First-principles data

| crystal | case | functional | remark | result |
|---|---|---|---|---|
| (0001) face of ruthenium with atomic oxygen adsorbed in one of every four hcp hollows (2×2 periodicity) | reaction [C6H6N]* + MoCl5 → Cl* + [C6H6N]MoCl4* at a full inhibitor layer of aniline (bound by aniline → C6H6N* + ½ H2; 4.0 per nm²), supercell area of 1.76 nm² | rev-vdW-DF2//r2SCAN+rVV10 | not checked against measurements | reaction energy from the separated reactants to the adsorbed products -1.01 eV |
| a-HfO₂ with a surface OH coverage of 6.7 per nm² | reaction O-H* + HfCp(OMe)3 → O-Hf(C5H5)(OMe)2* + MeOH (HfCp(OMe)3 = (cyclopentadienyl)trimethoxohafnium) at a full inhibitor layer of acetic acid (bound by AcOH + OH* → C2H3O2* + H2O; 6.7 per nm²), less one molecule per cell,, supercell area of 1.19 nm² | r2SCAN+rVV10 | a spectator ligand has slipped on or left its metal; an unconfirmed saddle; one patch of a glass that a learned potential made; other bonds change too | QTAIM charge of the reacting H atom at the transition state 0.64 e; QTAIM charge of the reacting Hf atom at the transition state 2.65 e |
| TiN(100) (clean surface) | MoCl5 adsorbed on a full inhibitor layer of ethanethiol (bound by EtSH → C2H5S* + ½ H2; 5.0 per nm²), supercell area of 1.78 nm² | optB88-vdW//r2SCAN+rVV10 | not checked against measurements; its electronic state is in doubt; the adsorbed precursor is ionized, so this holds only at about one per cell | non-dissociative adsorption energy (negative if bound) -0.98 eV |
| clean Cu(111) | reaction [C2H3O2]* + HfCp(OMe)3 → OMe* + [C2H3O2]Hf(C5H5)(OMe)2* (HfCp(OMe)3 = (cyclopentadienyl)trimethoxohafnium) at a full inhibitor layer of acetic acid (bound by AcOH → C2H3O2* + ½ H2; 6.7 per nm²), supercell area of 1.48 nm² | optB88-vdW//r2SCAN+rVV10 | not checked against measurements; a product has no bond to the surface, and might desorb; a surface atom is drawn up, over an unknown barrier | reaction energy from the separated reactants to the adsorbed products 0.95 eV |
| a-SiO₂ with a surface OH coverage of 4.1 per nm² | reaction [C8H17O3P]H* + Hf(NMe2)4 → [C8H17O3P]Hf(NMe2)3* + HNMe2 (Hf(NMe2)4 = tetrakis(dimethylamido)hafnium) at a full inhibitor layer of octylphosphonic acid (bound by OctPO3H2 + OH* → PC8H18O3* + H2O; 4.1 per nm²), less one molecule per cell,, supercell area of 1.45 nm² | r2SCAN+rVV10 | an unconfirmed saddle; one patch of a glass that a learned potential made; the reference layer relaxed to a lower form; the slab has a lower form | QTAIM charge of the reacting O atom at the transition state -1.43 e; QTAIM charge of the reacting H atom at the transition state 0.65 e; QTAIM charge of the reacting Hf atom at the transition state 2.40 e; QTAIM charge of the reacting N atom at the transition state -1.27 e |
| amorphous MoO3 with 4.1 OH per nm² (a model of molybdenum's native oxide) | reaction O-H* + Ru(tmm)(CO)3 → O-Ru(CO)3(tmm·H)* (Ru(tmm)(CO)3 = tricarbonyl(trimethylenemethane)ruthenium) at a full inhibitor layer of pyridine (bound by pyridine → C5H4N* + H*; 2.0 per nm²), less one molecule per cell,, 1.46 nm² cell | HSE06-D3(BJ)//r2SCAN+rVV10 | not checked against measurements; one patch of a glass that a learned potential made | reaction energy from the separated reactants to the adsorbed products -0.54 eV |
| bare W(110) | reaction HfCl4 → HfCl3* + Cl* at a full inhibitor layer of pinacolborane (bound by HBpin → BC6H12O2* + ½ H2; 2.7 per nm²), 1.48 nm² cell | optB88-vdW//r2SCAN+rVV10 | not checked against measurements; from a constrained structure, not a true saddle; the inhibitors move aside, over an unknown barrier; the top may be a constrained point on the way into the layer | transition-state energy relative to the separated reactants 0.53 eV; ETS(inhibited) − ETS(uninhibited), each at its best site 2.97 eV |
| amorphous Si₃N₄ surface with 4.3 NH₂ nm⁻² and 4.3 NH nm⁻² | reaction N-H* + Al(iBu)3 → N-Al(iBu)2* + isobutane (Al(iBu)3 = triisobutylaluminium), cell footprint 2.33 nm², gas pressure set to 10 Pa | transition-state theory on HSE06-D3(BJ)//r2SCAN+rVV10 | r2SCAN+rVV10 missed its lab check on sticking probabilities; a lower path may exist; its edge-sharing tetrahedra may be unusually reactive; one patch of a glass that a learned potential made; the slab has a lower form | log10 of the site-normalised net rate (s⁻¹) at 150 °C, parallel reactions not considered -2.4; log10 of the site-normalised net rate (s⁻¹) at 250 °C, parallel reactions not considered 0.1; log10 of the site-normalised net rate (s⁻¹) at 350 °C, parallel reactions not considered 1.7; log10 of the site-normalised net rate (s⁻¹) at 450 °C, parallel reactions not considered 1.5 |